Computed values

Within HSE06@PBE, trigonal Na2BaMgP2O8 (P-3) (biaxially strained by -2.25% in the (0001) plane, cell otherwise fixed) is found to have a computed E_gap of 7.12 eV.

Within PET-MAD-S 1.6 (machine-learned potential), rhombohedral TaNb3VN5 (R3m) (remark: without LO-TO splitting) is found to have a highest Γ-point phonon frequency of 604 cm-1.